Calculated properties

## pristine monoclinic ZrO2(-111), reaction Zr* + 2 In(CH3)3(g) → [2 In in Zr's place, with 2 CH3 adsorbed]* + Zr(CH3)4(g) at a top Zr atom (originally bonded to 6 O), 1.33 nm² surface cell
RPBE//r²SCAN+rVV10 results
remark: not checked against measurements; a state may be metastable
reaction energy of the conversion: 3.88 eV

## Hf–O bond cleavage in Hf(OH)3-OHf(OH)3 (HfO2 cluster model) by HO2⁻ in aqueous solution with the anion's O–O bond left intact, 1 M etchant, 3 more waters treated explicitly, bond from the metal to the incoming group forms first
PBE0-D3(BJ)/SMD//B3LYP-D4 results
remark: this method missed its lab check; the change with temperature is unreliable; the metal has fewer neighbors than in many solids, so may react far more easily than its film; the metal may hold too few waters; ωB97M-V's barriers on metals are below measured ones; forms with a further bridge, which can be much lower, were left out
log10 of the Eyring rate per bond in s⁻¹ (80 °C, 1 mol/L of etchant): 7.4

## adsorbed Al(C2H5)2 splitting into adsorbed Al(C2H5) and C2H5 on the η2-CuAl(001) slab (Al/Cu-terminated, axes b < c < a)
harmonic transition-state theory on rev-vdW-DF2 results
remark: this method missed its lab check on barriers
log10 of the forward rate constant in s⁻¹ (200 °C): 9.6
log10 of the forward rate constant in s⁻¹ (300 °C): 10.2
log10 of the forward rate constant in s⁻¹ (400 °C): 10.6
log10 of the backward rate constant in s⁻¹ (300 °C, per site at unit coverages): 7.2

## zinc-blende gallium(III) phosphide, Si at the P position (Si_P), most stable configuration of each charge state
HSE06 results
remark: not checked against measurements
relaxation volume (charge -1, Fermi level at the valence band top): 4.1 Å³
relaxation volume (charge -1, Fermi level at the conduction band bottom): 7.3 Å³
slope of the formation energy with tensile biaxial strain in the (001) plane (charge -1, Fermi level at the valence band top): -26 meV/%
slope of the formation energy with tensile strain under uniaxial stress along [110] (charge -1, Fermi level at the valence band top): -12 meV/%

## hexagonal TaN (tantalum mononitride) [P-6m2], Br interstitial (Br_i), Br on the N site with the host atom pushed off it, p(HBr) = p(H2) = 1 bar, assuming no compound formation
PBEsol on rescaled r²SCAN geometries results
remark: not checked against measurements; the small cell strains the interstitial, raising its energy
log10 of the solubility in Br atoms per host atom (100 °C): -166.5
log10 of the solubility in Br atoms per host atom (400 °C): -94.7
log10 of the solubility in Br atoms per host atom (800 °C): -61.4

## cubic Ge (germanium) [Fd-3m], nitrogen replacing germanium at the Shockley partial of 30° character, Burgers vector 1/6⟨112⟩, line along ⟨110⟩, glide plane (111), core structure: glide set, with its core atoms paired along the line, one defect per 16.1 Å of line
r²SCAN results
remark: not checked against measurements
transition level above the bulk valence band (+1/0, in the bulk): 0.11 eV
transition level above the bulk valence band (0/-1, in the bulk): 0.22 eV

## antiferrodistortive STO, Os at the Ti position (Os_Ti), M_tot = 1 μ_B at q = -1, M_tot = 0 μ_B at q = -2
HSE06 results
remark: depends on the cell's size; may include a distortion of the host itself
transition level above valence band (-1/-2): 3.04 eV
transition level below conduction band (-1/-2): 0.31 eV

## amorphous indium gallium zinc oxide with an atomic ratio of In:Ga:Zn = 3:1:1, O atom (bonded to 4 In at 2.13 to 2.35 Å), sample 8, generated by quenching, no defect introduced
LAK on r²SCAN geometries results
remark: such values missed their lab check; a learned potential made the glass
quadrupole coupling C_Q of ¹⁷O: 2.48 MHz

## cubic PtAl2 (platinum dialuminide) [Fm-3m], isolated [100] wire in vacuum, 1.15 nm in diameter,, longitudinal transport at 300 K, one 36-atom Al24Pt12 unit per period
r²SCAN results
remark: not checked against measurements; partly reconstructed from the ideal cut
ballistic conductance (Fermi level shifted by -0.2 eV): 5.60 G₀
ballistic conductance (Fermi level shifted by -0.1 eV): 5.53 G₀
ballistic conductance (Fermi level shifted by +0.1 eV): 5.41 G₀
ballistic conductance (Fermi level shifted by +0.2 eV): 5.51 G₀

## amorphous indium gallium zinc oxide with an atomic ratio of In:Ga:Zn = 3:2:1, Zn atom (bonded to 4 O; 3.52 Å from the defect) at interstitial H (charge -1; as H on metal; nearest metals In at 1.8 Å, Zn at 2.1 Å, Ga at 2.7 Å, Zn at 3.1 Å and Ga at 3.5 Å)
r²SCAN results
remark: not checked against measurements; a learned potential made the glass; usually not the lowest form at this charge; without the cell's charged background, about 0.2 eV higher per unit of positive charge; with the core hole its sign may differ
initial-state Zn 1s binding-energy shift (relative to its element's mean in the defect-free film): -0.20 eV
initial-state Zn 1s binding-energy shift (relative to the same atom without the defect): -0.27 eV

## clean W(110), surface W atom (bonded to 10 W, and to 2 C of the adsorbate; level with the adsorbate-free surface's top heavy atom) beside intact adsorbed (2,4-dimethylpentadienyl)(ethylcyclopentadienyl)ruthenium, at a coverage of 0.88/nm²
r²SCAN ΔSCF on r²SCAN+rVV10 geometries results
remark: its lab check passed, but had no case like this; partly dissociated, with a bond stretched by over 18%
core-level W 4f7/2 binding energy (from the Fermi level, calibrated to one measured line): 31.05 eV
core-level W 4f7/2 binding-energy shift (relative to the substrate's own line): -0.34 eV
initial-state part of the W 4f7/2 shift (relative to the substrate's own line): -0.29 eV
final-state (screening) part of the W 4f7/2 shift (relative to the substrate's own line): -0.05 eV

## InGaZnO4 (R3m) with Ti on 4% of the In sites (4.9×10²⁰ cm⁻³), crystal with Ga and Zn in separate layers, periodic array of neutral dopants, at the undoped r2SCAN lattice, no spin-orbit coupling
LAK on r²SCAN geometries results
remark: the same calculation in HSE06 missed its lab check
optical effective mass along c (undoped host with as many electrons in rigid bands): 0.361 m_e
optical effective mass perpendicular to c (undoped host with as many electrons in rigid bands): 0.358 m_e

## amorphous In-Ga-Zn oxide (In:Ga:Zn = 2:1:2), O atom (bonded to 2 In and 1 Ga; 3.90 Å from the defect) at interstitial H (charge -1; as a hydroxyl; nearest metals Zn at 2.4 Å, In at 2.5 Å, Zn at 2.7 Å, In at 2.9 Å and In at 3.0 Å)
r²SCAN results
remark: such values missed their lab check; a learned potential made the glass; it may ionize in a larger cell; metals trap two of the electrons, and in HSE06 such forms are almost never as stable as charge +1
quadrupole coupling C_Q of ¹⁷O: 5.29 MHz
field-gradient asymmetry η: 0.10

## amorphous In-Ga oxide (In:Ga = 3:1), O atom (neighbours In at 2.12 Å (which has 6 O), In at 2.17 Å (6 O), In at 2.20 Å (5 O), In at 2.24 Å (7 O)), defect-free, quenched sample 6, 1 eV broadening, energy scale calibrated to ZnO's measured peak
r²SCAN with a full core hole results
remark: such values missed their lab check; a learned potential made the glass
onset of the O K-edge absorption (where the cross-section reaches 0.25 Mb): 531.85 eV
centroid of the O K-edge absorption (over 528 to 548 eV): 538.33 eV
peak energy of the O K-edge absorption (1st of 2 peaks): 533.7 eV
peak energy of the O K-edge absorption (2nd of 2 peaks): 538.2 eV

## clean amorphous InGaZnO4 after addition of HCl at 12.0 nm⁻², recoil ejection of Ga(OH2) from the surface, recoil group: whole Ga(OH2), direction: outward normal, Ga-O bonds to surface: 4, depth of group's Ga below highest atom: 6.90 Å, cell: 1.16 nm², temperature: 0 K
RPBE on r²SCAN geometries results
remark: not checked against measurements; a learned potential made the glass
frozen-atom removal energy (to take neutral Ga(OH2) far away with every atom frozen): 11.94 eV

## α-Al2O3 (1-102) surface without adsorbates, etch step *AlCl2 + HCl(g) → *AlCl2-Cl + H (on 1 Cl) (HCl splitting its H-Cl bond; once the site has reacted with 2 HCl), 1.22 nm² surface cell
rev-vdW-DF2//r²SCAN+rVV10 results
remark: not checked against measurements; other bonds change too; the product isn't quite the equation's
reaction energy (from the separated reactants to the product): -0.29 eV